Q: What does r2SCAN+rVV10//rev-vdW-DF2 give for HCOOH(ads) → CHOH(ads) + O(ads) on Mo(110) at a CH2CHCH2 precoverage of 2.7 nm⁻² (surface cell area 1.12 nm²) (remark: not checked against measurements; an adsorbed state may be short-lived)?
A: The energy change of the surface reaction, each species adsorbed on its own is -1.28 eV.

Q: What does r2SCAN+rVV10 give for the reaction Si-Si + HCl → Si-Cl + H-Si of one molecule with one Si-Si bond in amorphous SiOₓ with x = 1.5 (modelled as Si44O66) (at one 2.37 Å bond picked as typical, with the attacked Si bonded to 3 O and 1 Si, and the leaving Si to 2 O and 2 Si at angles of 99°, 109° and 117° to the bond) (remark: this method missed its lab check on reaction energies; the glass is a bond-switching model)?
A: The energy of reaction from the separated gas molecule and glass, negative when energetically favored is -0.58 eV.